HSE06 gives Si_Zr–Hᵢ in baddeleyite (ZrO₂) (charge 0, spin 1/2, about C1 symmetry, nucleus: Si with 3 O at 1.63 to 1.66 Å and 1 Zr at 2.87 Å, part of the defect and with the most spin) (remark: this charge is never the stable one; the isotropic part lacks core polarization) an A_iso(²⁹Si) of -1060 MHz and a b(²⁹Si) (A∥ = a + 2b) of -56.1 MHz.
HSE06-D3(BJ) on r²SCAN+rVV10 geometries gives a bilayer of GaSe-type GaInS2 (S-Ga-In-S from the bottom) on SnSe2 in AbC CaaC stacking (registry given bottom first, anions in caps, strained to a shared lattice constant a) (remark: not checked against measurements; sensitive to the layer spacing, which this method didn't relax) an energy relative to AbC AbbA stacking of 115.16 meV per unit cell.
HSE06+D3(BJ)//r²SCAN+rVV10 gives a lone Ge adatom on otherwise adsorbate-free α-Al₂O₃(0001) (remark: not checked against measurements) an E_ads (vs. isolated atom, negative = bound) of -1.995 eV.
r²SCAN predicts that a Si DB backed by three O atoms near the Si₀.₇₅Ge₀.₂₅(110)/SiO₂ interface, Si₀.₇₅Ge₀.₂₅ strained to Si (4.3 Å into the amorphous SiO2 from interface 2, total charge 0, reaction: Si• + HCl → Si-Cl + H) (remark: one path at one site in one model; an end point may not be fully relaxed; a higher saddle may be missing; not checked against measurements) has a saddle-point energy relative to the neutral dangling bond and HCl at infinite separation of 1.20 eV.
r²SCAN+rVV10 predicts that the band of the O-H stretch of OH bonded to Hf and Si (one mode per cell) at the reacting site before the step Hf-O-H* + Hf(NMe2)4 → Hf-O-Hf(NMe2)3* + HNMe2 (earlier: HfCl4 binds at O-H and loses Cl as HCl, then H2O replaces the grafted group's Cl with OH, releasing HCl (three times)) on α-cristobalite SiO2(101) with 4.9 single silanols per nm² (1.6 nm² cell) (remark: such values missed their lab check in r2SCAN+rVV10) has a ν̃_harm of 3693 cm-1, an anharmonic wavenumber estimated from a Morse potential of 3501 cm-1 and a harmonic freq. (deuterated, H → D) of 2688 cm-1.
r²SCAN predicts that a Cr_Si center in ZrSi₂ [Cmcm, orthorhombic] (most favorable crystallographically distinct site) has a q_Bader(Cr) of 0.41 e, a μ(Cr) of 3.62 Bohr magnetons, an Ω_rel of 3.5 Å3, a shortest Cr-Si interatomic distance of 2.60 angstrom and a shortest Cr-Zr interatomic distance of 2.90 angstrom.
r²SCAN predicts that Cr substituting for Al at a mixed (a+c) threading dislocation in AlN [P6₃mc, hexagonal] (Burgers vector b = 1/3⟨11-23⟩, ξ ∥ [0001], glide plane (11̄00), most stable core structure found, defect spacing of 10.0 Å along the dislocation line) (remark: this method missed its lab check in Si; may not be converged with the cell's size) has a dislocation binding energy of the defect with charge 0, positive if attractive of 1.78 eV, a dislocation binding energy of the defect with charge +1, positive if attractive of 1.04 eV and a dislocation binding energy of the defect with charge -1, positive if attractive of 2.13 eV.
r²SCAN predicts that a Janus monolayer of SnS-type SnGeS₂ with the GeS half above and the SnS half below (relaxed from a polar initial structure) (remark: not checked against measurements) has a lattice period along the armchair axis of 4.660 angstrom, an a_zigzag of 3.716 angstrom, a thickness measured from the bottom atomic plane to the top atomic plane of 2.77 angstrom, a polar cation displacement along the armchair direction of 0.655 angstrom, an in-plane dipole moment per unit area (2D polarization) of 482 pC/m and an electrostatic potential step ΔV (upper minus lower vacuum) of -0.446 V.
rev-vdW-DF2//r²SCAN+rVV10 predicts that the etch step (*Ge)3GeBr + Br2(g) → (*Ge)2GeBr2 + *GeBr (Br2 breaking the Ge-Ge back bond) on (111) surface of germanium with every outermost atom terminated by a single bromine atom (A_cell = 1.25 nm²) (remark: not checked against measurements; other bonds change too) has a reaction energy from separated reactants to product of -0.20 eV.
r²SCAN gives Al_C–V_C in cubic diamond (C) (spin magnetic moments of 1 and 0 μB in charge states -2 and -3, respectively) (remark: an unsure charge correction; such energies were too low in their lab check) a vertical emission energy for radiative electron capture at charge state -2 of 1.03 eV and a vertical photoionization energy for hole emission from charge state -2 of 3.32 eV.
r²SCAN+rVV10//rev-vdW-DF2 gives N₂O* → N₂* + O* on Ir(111) at an hfac precoverage of 1.9 nm⁻² (1.61 nm² cell, hfac: hexafluoroacetylacetonate) (remark: not checked against measurements) a reaction energy at infinite separation of the adsorbed species of -2.22 eV.
optB86b-vdW gives a bilayer of GaSe-type GaInS2 (S-In-Ga-S from the bottom) on GaSe in AbbA BaaB stacking (registry given bottom first, anions in caps, strained to a shared lattice constant a) (remark: not checked against measurements) a valence band maximum with respect to the top-surface vacuum level of -5.627 eV and a CB edge position vs. top vacuum level of -4.506 eV.
harmonic transition-state theory on rev-vdW-DF2 predicts that the reaction Ti(CH3)(NH2)Cp2* → Ti(CH3)Cp2* + NH2* on N/Ti-terminated TiN(100) (remark: this method missed its lab check on barriers; the barrier may be too low, as DFT didn't follow the whole path) has a log10 kf(200 °C) in s⁻¹ of 1.9, a log10 kf(300 °C) in s⁻¹ of 4.0, a log10 kf(400 °C) in s⁻¹ of 5.5 and a log10 of the reverse rate coefficient in s⁻¹ per surface site at 300 °C, for unit coverages of the reacting species of 2.8.
DD-RSH-CAM predicts that a Pd_Al center in GaAl₃P₄ [P4̄3m, cubic] (alloy with ordered site occupancies) has a photoluminescence linewidth at 300 K for recombination of a conduction-band electron with the defect in charge state 0 of 0.26 eV.
r²SCAN ΔSCF predicts that Lu on Hf's site next to a vacancy of O in monoclinic HfO2 [P21/c] (charge +1, on the O site with 3 Hf at 2.04 to 2.14 Å, atom: Lu with 6 O at 2.13 to 2.27 Å, part of the defect) (remark: such values missed their lab check, which had only other elements) has a Lu 4d BE shift referenced to the lutetium-on-hafnium defect with charge -1 of 0.87 eV, an initial-state contribution to the Lu 4d core-level shift relative to substitutional Lu on the Hf site in charge state -1 of 0.91 eV and a final-state screening term in ΔEB(Lu 4d) relative to Lu_Hf(q = -1) of -0.04 eV.
RPBE gives Si dangling bond back-bonded to one Ge, one O and one Si near the interface of HfO₂/SiO₂ on Si₀.₅Ge₀.₅(001) pseudomorphically strained to Si (0.4 Å into the Si0.5Ge0.5 from interface 4, the lower (001) face of Si0.5Ge0.5 against SiO2, total charge 0, reaction: Si-H + H′2 → Si-H′ + HH′) (remark: one path at one site in one model; the same calculation in HSE06 missed its lab check) an E(initial) w.r.t. isolated passivated site (q = 0) + gas-phase H₂ of 0.10 eV and a transition-state energy relative to the isolated neutral passivated site and gas-phase H₂ of 2.39 eV.